Calculated properties

mBEEF gives wurtzite CdSe (P63mc) (+3.38% shear strain between [1-100] and [0001]) an energy relative to the unstrained structure of 1.550 meV per atom and a σ<sub>shear</sub> of 0.495 GPa. MACE-MPA-0 (machine-learned potential) predicts that PbNb2O6 (C2/m) (+3% biaxial strain in the (001) plane, other dimensions held) has an energy relative to the unstrained structure of 19.96 meV per atom and an average in-plane stress (tensile positive) of 6.505 GPa. PET-MAD-S 1.6 (machine-learned potential) gives CdHg<sub>5</sub>S<sub>2</sub>Se<sub>4</sub> (P1) ((001) in-plane biaxial strain of +1%, no out-of-plane cell relaxation) an energy relative to the unstrained structure of 2.038 meV per atom and an average in-plane stress (tensile positive) of 1.086 GPa. DFT-PBEsol predicts that CdSnS<sub>2</sub> (C2/m) ((001) in-plane biaxial strain of +2.4%, no out-of-plane cell relaxation) has an energy relative to the unstrained structure of 12.01 meV per atom and an average in-plane stress (tensile positive) of 3.469 GPa. optB88-vdW predicts that CsZnTlF<sub>4</sub> (I4mm) (+3% strain along the [001] axis, no transverse cell relaxation) has an energy relative to the unstrained structure of 2.402 meV per atom and a stress along the uniaxial loading direction (positive for tension) of 1.352 GPa. rVV10 predicts that In<sub>2</sub>CdF<sub>4</sub> (I4/mmm) (+1.2% biaxial strain parallel to (001)) has an energy relative to the unstrained structure of 1.463 meV per atom and an average in-plane stress (tensile positive) of 1.108 GPa. DFT-r2SCAN gives InAl<sub>5</sub>As<sub>3</sub>Sb<sub>3</sub> (P3m1) ((11-20) in-plane biaxial strain of -1.5%, no out-of-plane cell relaxation) an energy relative to the unstrained structure of 5.855 meV per atom and an average in-plane stress (tensile positive) of -2.385 GPa. SCAN+rVV10 gives GaAl<sub>2</sub>N<sub>3</sub> (P6<sub>3</sub>mc) (+0.5% biaxial strain parallel to (0001)) an energy relative to the unstrained structure of 0.756 meV per atom and an average in-plane stress (tensile positive) of 2.384 GPa. PET-OMat-S (machine-learned potential) gives TiMoSi<sub>3</sub>C<sub>5</sub> (P3m1) (+2% biaxial strain parallel to (0001)) an energy relative to the unstrained structure of 10.10 meV per atom and an average in-plane stress (tensile positive) of 7.022 GPa. DFT-PBEsol gives Li<sub>2</sub>LaAlO<sub>4</sub> (I-42m) (+0.8% biaxial strain parallel to (110)) an energy relative to the unstrained structure of 0.740 meV per atom and an average in-plane stress (tensile positive) of 1.317 GPa. rev-vdW-DF2 predicts that Sn<sub>2</sub>PtS<sub>4</sub>Se<sub>2</sub> (C2/m) (+0.5% biaxial strain parallel to (100)) has an energy relative to the unstrained structure of 0.228 meV per atom and an average in-plane stress (tensile positive) of 0.319 GPa. DFT (LDA) gives rutile SnO2 (P42/mnm) (-3.6% biaxial strain in the (100) plane) an energy relative to the unstrained structure of 26.45 meV per atom and an average in-plane stress (tensile positive) of -9.867 GPa. PET-OMAD-S+D3(BJ) (machine-learned potential) gives Ga<sub>4</sub>NP<sub>2</sub>As (I-42m) (shear strain of +5.4% between the [110] and [001] directions) an energy relative to the unstrained structure of 11.59 meV per atom and a σ<sub>shear</sub> of 3.933 GPa. MACE-MPA-0 (machine-learned potential) predicts that Ir<sub>4</sub>P<sub>4</sub>Te<sub>3</sub>S (R3) (+3% biaxial strain parallel to (0001)) has an energy relative to the unstrained structure of 26.53 meV per atom and an average in-plane stress (tensile positive) of 7.250 GPa. DFT-PBEsol gives TaRuAs (F-43m) (+1.5% biaxial strain parallel to (111)) an energy relative to the unstrained structure of 7.465 meV per atom and an average in-plane stress (tensile positive) of 4.715 GPa. GFN1-xTB (tight binding) gives Pt (+3% strain along the [111] axis, no transverse cell relaxation) an energy relative to the unstrained structure of 7.244 meV per atom and a stress along the uniaxial loading direction (positive for tension) of 4.123 GPa.